Crystal  System  Functional  Remark  Separation of cation layers 7 and 8 (layer 1 at the face with positive polarization charge) [Å]
Pca2_1 HfO<sub>2</sub> (101) slab in vacuum (8 cation layers)  polarization along c, 1 F⁻ adsorbed on the positive surface and 1 H⁺ on the negative surface per 36 Å² cell  r2SCAN+rVV10  not checked against measurements  1.615
Pca2_1 Hf<sub>0.5</sub>Zr<sub>0.5</sub>O<sub>2</sub> (100) slab in vacuum (8 cation layers)  c-axis polarization, alternating hafnium and zirconium planes, uncovered surfaces  r2SCAN+rVV10  not checked against measurements  2.664